{"compound": "CdGeTeO₆", "space_group": "P312", "method": "r2SCAN", "E_f [eV/atom]": -1.44}
{"compound": "PrPd₃Be₂", "space_group": "C2/m", "method": "r2SCAN", "E_f [eV/atom]": -0.57}
{"compound": "GaNb₃O₆", "space_group": "P6₃/mcm", "method": "r2SCAN", "E_f [eV/atom]": -2.41}
{"compound": "Sb8Se3S9", "space_group": "P-1", "method": "HSE06+D3", "E_f [eV/atom]": -0.29}
{"compound": "Ti₇Tl₂B₁₂", "space_group": "P6̄m2", "method": "r2SCAN", "E_f [eV/atom]": -0.92}
{"compound": "Cu₅Zr₁₂N₁₈", "space_group": "P6̄2m", "method": "PBEsol", "E_f [eV/atom]": -1.25}
{"compound": "Li₃Mg₂Al₇Sb₄Te₈", "space_group": "P1", "method": "r2SCAN+rVV10", "E_f [eV/atom]": -0.64}
{"compound": "Bi₂CoO₃(SO₄)", "space_group": "Pbcm", "method": "r2SCAN+U+rVV10", "E_f [eV/atom]": -1.52}